When Sr incorporated on the Ba sublattice (SrBa) in barium lanthanum oxide BaLa$_2$O$_4$ in #227 (1 of 4 replaced) is calculated with r2SCAN+rVV10, the substitutional energy is 0.02 eV.
When B incorporated on the S sublattice (BS) in niobium sulfide NbS in #156 (1 of 18 replaced) is calculated with GAM (remark: doubtful: it includes the strain energy of another functional's geometry), the substitutional energy is -0.31 eV.